Computed values

According to DFT (PBEsol), Al2Ti (Fm-3m) has a formation energy of 0.28 eV/atom. At the DFT (PBE) level, the point defect Pt<sub>Li</sub> in Li1 Rb1 Se1 (P4/nmm, #129) (substitution level 1/8) shows a net spin magnetisation per cell of 1 μ_B and a largest single-site spin moment (m<sub>max</sub>) of 0.484 μ_B. At the WC level, the (10-10) surface of NiAs-type PtSb (P63/mmc) (7.3 Å film) (remark: doubtful: it includes the strain energy of another functional's geometry) shows a γ<sub>surf</sub> of 0.91 J/m^2. According to DFT-LDA, the (11-20) surface of RuNiAl6 (P-6m2) (6.3 Å film) has a near-Fermi-level density of states (DOS, window half-width ≈ 0.2 eV) of 0.320 states/eV per atom. According to DFT (PBEsol), a (110)-oriented surface of Se1 Te1 (P4/mmm, #123) (14.3 Å thin film) (remark: doubtful) has a near-Fermi-level density of states (DOS, window half-width ≈ 0.2 eV) of 0.661 states/eV per atom. At the DFT (PBEsol) level, a sheet of Ga2TeSe (remark: doubtful) shows a b-axis lattice constant of 6.754 Å. According to WC, a thin (100)-oriented layer of La1 O1 Sb1 Zn1 (film thickness ~8 Å, plane indexed on the ordered lattice, Bi replacing the outermost Sb atoms) has a VBM depth below vacuum of 2.81 eV. According to DFT (PBE), a neutral Si vacancy in SnPb2SiGe4 (Amm2) (32-atom cell) has a near-Fermi-level density of states (DOS, window half-width ≈ 0.4 eV) of 0.378 states/eV per atom. According to DFT (PBEsol), TiZr (Pmmn) has a calculated band gap of 0.00 eV. At the r2SCAN+rVV10 level, the point defect C<sub>i</sub><sup>×</sup> in cubic TiH<sub>2</sub> (48-atom supercell, Ti-rich conditions) (remark: doubtful: it includes the strain energy of another functional's geometry) shows an energy of formation of 1.88 eV. At the DFT (PBE) level, a (001)-oriented surface of rock salt PbSe (Fm-3m, #225) (6.2 Å thin film) shows an EA of 3.21 eV. As measured, PbSe (Fm-3m) has an electron affinity of 4.2 eV. According to DFT (PBEsol), the (110) surface of Fe2Co3Ga (P4/mmm) (8.0 Å film) has a near-Fermi-level density of states (DOS, window half-width ≈ 0.2 eV) of 0.617 states/eV per atom and a largest single-site spin moment (m<sub>max</sub>) of 2.821 μ_B. At the PET-OMat-S (machine-learned potential) level, the point defect V<sub>Ru</sub><sup>×</sup> in Ni1 Ru1 Si2 (Pmn2<sub>1</sub>, #31) (pure-element reservoirs, 32-atom supercell) shows an energy of formation of 2.35 eV. At the r2SCAN meta-GGA level, a (100)-oriented surface of Pb4 Se5 Sn1 (I4/mmm, #139) (4.4 Å thin film) (remark: doubtful: it includes the strain energy of another functional's geometry) shows a γ<sub>surf</sub> of 0.23 J/m^2. According to PBE+D3(BJ), an isolated sheet of In1 Se1 (R3m, #160) (3L) has a VBM depth below vacuum of 5.48 eV. At the DFT (PBEsol) level, the (110) surface of YPdGe (F-43m) (9.1 Å film) shows an electron work function of 3.32 eV. According to HSE06@PBE, a (010) film of InGaAlAs3 (about 10 Å thick ({100} on the underlying tetragonal axes), with Sb for the outermost As) has an EA of 3.83 eV. According to DFT (PBE), a (10-10)-oriented surface of epsilon-TaN (P-62m, #189) (6.0 Å thin film) has a near-Fermi-level density of states (DOS, window half-width ≈ 0.2 eV) of 0.560 states/eV per atom. At the r2SCAN+rVV10 level, a (110)-oriented surface of Nb1 O4 V1 (I4<sub>1</sub>md, #109) (9.4 Å thin film) shows a largest single-site spin moment (m<sub>max</sub>) of 1.462 μ_B. At the DFT (PBEsol) level, O4 Si1 Sn1 (P2<sub>1</sub>, #4) shows a ρ of 3.994 g cm⁻³, an average distance from each atom to its closest neighbor of 1.749 Å, an a-axis length of 5.316 Å, a b-axis lattice constant of 4.219 Å, a lattice constant c of 7.816 Å and a conventional unit cell angle β of 90.03 deg. At the r2SCAN meta-GGA level, Al2 In1 N8 Sc3 Y2 (Pmm2, #25) shows a highest Γ-point phonon frequency of the simulation cell of 719.8 cm^-1. According to DFT-LDA, a (11-20)-oriented surface of N2 Sn1 Zn1 (R3m, #160) (5.1 Å thin film) has an EA of 5.19 eV. At the HSE06@PBE level, an isolated sheet of Mo2 S1 Se3 (Cm, #8) (2L) (remark: doubtful) shows an EA of 3.40 eV. According to vdW-DF2, the (110) surface of Mn2CoPd (P4/mmm) (8.3 Å film) (remark: doubtful: it includes the strain energy of another functional's geometry) has a γ<sub>surf</sub> of 1.62 J/m^2.